Computed values

1. (V_O + 2H) defect near the interface of Al2O3 with the Al0.25Ga0.75N(0001) substrate, 0.8 Å into amorphous Al2O3 from interface 1 (Ga face, (0001), of Al0.25Ga0.75N): r2SCAN (remark: one site in one model; a metastable level in HSE06; the passivant doesn't stay bonded at the defect; the same calculation in HSE06 missed its lab check) transition level above valence band of Al0.25Ga0.75N (+2/+1) 2.83 eV, transition level above valence band of Al0.25Ga0.75N (+1/0) 0.87 eV
2. substitutional As at the Si dangling-bond site (three N neighbours) near the interface between Si3N4 and the polar faces of Al0.25Ga0.75N, 1.0 Å into amorphous Si3N4 from interface 2 (N face, (000-1), of Al0.25Ga0.75N): TASK (remark: one site in one model; includes a wider rearrangement of the stack; the same calculation in HSE06 missed its lab check) transition level above valence band of Al0.25Ga0.75N (-1/-2) 3.43 eV
3. interstitial H near the interface of SiO2 on the polar faces of Al0.25Ga0.75N, 1.5 Å into the amorphous SiO2 from interface 1, the metal face, (0001), of Al0.25Ga0.75N against SiO2, bonded to 1 N at charge +1, bonded to 1 Al at charge -1: r2SCAN (remark: one site in one model; its depth differs with its charge; the same calculation in HSE06 missed its lab check) transition level above valence band of Al0.25Ga0.75N (+1/-1) 1.88 eV